First-principles data

HISS gives an Ir_Hf center in m-hafnium dioxide (spin-polarized, total moment 0 μB at charge state -1 and 1 μB at charge state -2) (remark: a lower electronic state was found; one charge is never the lowest (negative U); such values missed their lab check) an E(q = -1, Req of q = -2) − E(q = -1, Req of q = -1) of 3.31 eV.
HISS gives the Hᵢ-Fᵢ complex in alpha-quartz silicon dioxide (spin-polarized, total moment 1 μB at charge state -1 and 0 μB at charge state -2) (remark: one charge is never the lowest (negative U); the pair isn't bound at some charges; such values missed their lab check) an E(q = -1, Req of q = -2) − E(q = -1, Req of q = -1) of 2.27 eV, a Huang-Rhys parameter for charge state -1, from the relaxed geometry of charge state -2 of 71, a ħω_eff, charge state q = -1, along the -1/-2 configuration coordinate of 28 meV, an E(q = -2, Req of q = -1) − E(q = -2, Req of q = -2) of 2.71 eV, a Huang-Rhys parameter for charge state -2, from the relaxed geometry of charge state -1 of 47 and a ħω_eff, charge state q = -2, along the -1/-2 configuration coordinate of 53 meV.
hybrid DFT (HSE06) gives a V_N center in β-silicon nitride (N site, CN = 3 (Si), d_avg = 1.74 Å, M = 1 μB (q = 0), 0 μB (q = -1), metastable at q = 0) (remark: such values missed their lab check) an E(q = 0, Req of q = -1) − E(q = 0, Req of q = 0) of 0.99 eV, a Huang-Rhys parameter for charge state 0, from the relaxed geometry of charge state -1 of 18, a ħω_eff, charge state q = 0, along the 0/-1 configuration coordinate of 48 meV, an E(q = -1, Req of q = 0) − E(q = -1, Req of q = -1) of 1.01 eV, a Huang-Rhys parameter for charge state -1, from the relaxed geometry of charge state 0 of 17 and a ħω_eff, charge state q = -1, along the 0/-1 configuration coordinate of 54 meV.